DFT results

Q: What does DFT-r2SCAN give for monoclinic Na₄MgTeO₆ in C2?
A: The mean Bader charge (Na) is 0.86 e, the mean Bader charge (Mg) is 1.75 e, the mean Bader charge (Te) is 3.32 e and the mean Bader charge (O) is -1.42 e.

Q: What does DFT-r2SCAN give for Cs2CO3 in Pnma?
A: The mean Bader charge (Cs) is 0.88 e, the mean Bader charge (C) is 2.29 e and the mean Bader charge (O) is -1.35 e.

Q: What does DFT-r2SCAN give for orthorhombic BiCuSnS₄ in Imma?
A: The mean Bader charge (Bi) is 1.36 e, the mean Bader charge (Cu) is 0.63 e, the mean Bader charge (Sn) is 1.59 e and the mean Bader charge (S) is -0.89 e.

Q: What does DFT-r2SCAN give for orthorhombic Y₃Co₂Sn₃ in Cmcm?
A: The mean Bader charge (Y) is 1.60 e, the mean Bader charge (Co) is -0.77 e and the mean Bader charge (Sn) is -1.08 e.